compound; symmetry; system; experimental value; functional; remark; result
Mg2TeSe; R3m; -; -; HSE06+D3; -; formation enthalpy -1.16 eV atom⁻¹
(001) Bi5ThLa4 surface; I4/m; -; -; r²SCAN+rVV10; -; γ_surf 0.67 J/m2
CrSiSe3; R-3; -; -; Boltzmann equation in r²SCAN+rVV10; -; "coherence fraction κ_C/(κ_P + κ_C) at 300 K from r2SCAN BTE calculations 1.00 %; average frequency-normalised phonon broadening at 300 K from r2SCAN including dispersion interactions 0.6 %"
Al3Sm5BaSi9ON20; P1; -; Al3Sm5BaSi9ON20 (trigonal): density = 5.236 g/cm³ (200 K, calculated from lattice parameters); HSE06; -; "density 5.26 g cm⁻³; formation energy with respect to competing phases 24 meV/atom"
LaY3Mn4Si4; P4mm; -; -; r²SCAN+rVV10; -; "density 5.14 g cm⁻³; formation energy with respect to competing phases 12 meV/atom; E_coh per atom 4.86 eV atom⁻¹; total DOS at the Fermi energy 0.37 per eV per atom"
(0001) 27R-SiC surface; -; -; SiC (phase not stated): mean surface energy = 2.8 J/m² (ceramic); r2SCAN; may be polar; γ_surf 4.29 J/m2
Sc4Pd3Cu; P4/mmm; (111) surface; -; r2SCAN; -; E_vac − E_F 3.49 eV
MgIrIn5; P4/mmm; -; -; r2SCAN; -; cell volume per atom 22.7 Å³ per atom
AuSeO3; P-1; -; -; r²SCAN+rVV10; -; magnetic moment 0.00 μB/atom
SnCrAsO6; P-31c; -; -; r²SCAN+U; -; bulk elastic modulus 223 GPa
Sc2SiTe; I4_1/amd; temperature: 300; -; Boltzmann equation in r²SCAN; -; "mean relative phonon linewidth at 300 K (BTE, r2SCAN) 1.20 %; coherence fraction κ_C/(κ_P + κ_C) at 300 K from r2SCAN BTE calculations 2.00 %"
Sr2Nb2O7; C2/m; -; Sr2Nb2O7 (Cmc21): refractive index = 2.06 (at 589 nm, least principal value); r²SCAN, of the electrons alone, at long wavelengths; -; "birefringence 0.088; refractive index 1.794"
Th5SbTe4; P4/mmm; -; -; r²SCAN+rVV10, harmonic; -; square root of the one-axis MSD of tellurium atoms at 298 K from vdW-corrected r²SCAN 0.0772 Å
(010) FeMn3 surface; Pmmm; -; -; r²SCAN+rVV10; -; γ_surf 2.13 J/m2
InLiSi2O6 clinopyroxene; -; -; -; r2SCAN; -; electronic contribution to the dielectric constant from r2SCAN 2.91
rutile GeO2; P4_2/mnm; -; band gap = 4.68 eV (rutile); HSE06; -; calculated bandgap energy 3.74 eV